At the DFT-r2SCAN level, orthorhombic LiTbO2 in Pnma (T/K = 300) shows a median free path of the heat carriers of 44 nm, a median group velocity of heat-carrying phonons of 2.9 km/s and a median phonon scattering time for heat-carrying modes of 14 ps. At the DFT-r2SCAN level, rhombohedral Eu2BN2Br in R-3m (T/K = 600) shows a median free path of the heat carriers of 8.7 nm, a median group velocity of heat-carrying phonons of 1.8 km/s and a median phonon scattering time for heat-carrying modes of 4.5 ps. At the r2SCAN+rVV10 level, monoclinic GeAsP in C2 (T/K = 600) shows a median free path of the heat carriers of 110 nm, a median group velocity of heat-carrying phonons of 2.8 km/s and a median phonon scattering time for heat-carrying modes of 37 ps. At the DFT-r2SCAN level, sulvanite Cu3VS4 (T/K = 600) shows a median free path of the heat carriers of 49 nm, a median group velocity of heat-carrying phonons of 2.3 km/s and a median phonon scattering time for heat-carrying modes of 21 ps. At the r2SCAN+U level, rhombohedral NiHfF6 in R-3 (T/K = 600) shows a median free path of the heat carriers of 5.8 nm, a median group velocity of heat-carrying phonons of 2.4 km/s and a median phonon scattering time for heat-carrying modes of 2.4 ps. At the r2SCAN+U level, orthorhombic BaMnO2Br in Cmcm (T/K = 600) shows a median free path of the heat carriers of 5.1 nm, a median group velocity of heat-carrying phonons of 2.5 km/s and a median phonon scattering time for heat-carrying modes of 1.5 ps. At the DFT-r2SCAN level, monoclinic MnGa2AlS6 in C2/c (T/K = 600) shows a median free path of the heat carriers of 44 nm, a median group velocity of heat-carrying phonons of 3.5 km/s and a median phonon scattering time for heat-carrying modes of 11 ps. According to DFT-r2SCAN, tetragonal MgAl2SiN4 in I-42m (T/K = 600) has a median free path of the heat carriers of 55 nm, a median group velocity of heat-carrying phonons of 6.3 km/s and a median phonon scattering time for heat-carrying modes of 8.4 ps. According to DFT-r2SCAN, K3LiSi4 in Pnma (at 300 K) has a median free path of the heat carriers of 8.4 nm, a median group velocity of heat-carrying phonons of 2.1 km/s and a median phonon scattering time for heat-carrying modes of 3.3 ps. At the r2SCAN+U level, hexagonal Zn2Ni3O8 in P63mc (T/K = 300) shows a median free path of the heat carriers of 72 nm, a median group velocity of heat-carrying phonons of 3.4 km/s and a median phonon scattering time for heat-carrying modes of 21 ps. At the DFT-r2SCAN level, orthorhombic Ga2SeS2 in Imm2 (T/K = 600) shows a median free path of the heat carriers of 21 nm, a median group velocity of heat-carrying phonons of 2.2 km/s and a median phonon scattering time for heat-carrying modes of 10 ps. According to r2SCAN+U, triclinic Y4CoCr3O12 in P-1 (T/K = 300) has a median free path of the heat carriers of 72 nm, a median group velocity of heat-carrying phonons of 3.9 km/s and a median phonon scattering time for heat-carrying modes of 15 ps. According to DFT-r2SCAN, monoclinic AuInS in P21/c (T/K = 300) has a median free path of the heat carriers of 97 nm, a median group velocity of heat-carrying phonons of 1.5 km/s and a median phonon scattering time for heat-carrying modes of 53 ps. According to DFT-r2SCAN, orthorhombic Al2GeO4 in Ama2 (T/K = 600) has a median free path of the heat carriers of 24 nm, a median group velocity of heat-carrying phonons of 3.2 km/s and a median phonon scattering time for heat-carrying modes of 6.9 ps. According to DFT-r2SCAN, triclinic KNa2P3O9 in P-1 (T/K = 300) has a median free path of the heat carriers of 9.2 nm, a median group velocity of heat-carrying phonons of 2.4 km/s and a median phonon scattering time for heat-carrying modes of 3.4 ps. According to DFT-r2SCAN, CsMgF3 in Pm-3m (at 300 K) has a median free path of the heat carriers of 17 nm, a median group velocity of heat-carrying phonons of 2.7 km/s and a median phonon scattering time for heat-carrying modes of 6.7 ps. At the r2SCAN+rVV10 level, monoclinic InSbSe in Cm (T/K = 600) shows a median free path of the heat carriers of 17 nm, a median group velocity of heat-carrying phonons of 1.4 km/s and a median phonon scattering time for heat-carrying modes of 12 ps. At the DFT-r2SCAN level, monoclinic GaNbO4 in C2/m (T/K = 300) shows a median free path of the heat carriers of 55 nm, a median group velocity of heat-carrying phonons of 3.3 km/s and a median phonon scattering time for heat-carrying modes of 12 ps. According to DFT-r2SCAN, cubic TaMnCoAl in F-43m (T/K = 600) has a median free path of the heat carriers of 60 nm, a median group velocity of heat-carrying phonons of 3.5 km/s and a median phonon scattering time for heat-carrying modes of 15 ps. At the r2SCAN+rVV10 level, orthorhombic LaYTe3 in Cmcm (T/K = 600) shows a median free path of the heat carriers of 2.8 nm, a median group velocity of heat-carrying phonons of 1.6 km/s and a median phonon scattering time for heat-carrying modes of 2.1 ps. At the DFT-r2SCAN level, monoclinic ordered In1.75Ga0.25O3 in C2/c (T/K = 600) shows a median free path of the heat carriers of 41 nm, a median group velocity of heat-carrying phonons of 3.0 km/s and a median phonon scattering time for heat-carrying modes of 10 ps. According to DFT-r2SCAN, monoclinic Y2MoO6 (T/K = 600) has a median free path of the heat carriers of 7.6 nm, a median group velocity of heat-carrying phonons of 2.9 km/s and a median phonon scattering time for heat-carrying modes of 2.4 ps. At the DFT-r2SCAN level, ullmannite-type IrSbS (T/K = 300) shows a median free path of the heat carriers of 140 nm, a median group velocity of heat-carrying phonons of 2.7 km/s and a median phonon scattering time for heat-carrying modes of 48 ps. At the DFT-r2SCAN level, monoclinic BaB2S4 in P21/c (T/K = 300) shows a median free path of the heat carriers of 27 nm, a median group velocity of heat-carrying phonons of 2.2 km/s and a median phonon scattering time for heat-carrying modes of 12 ps.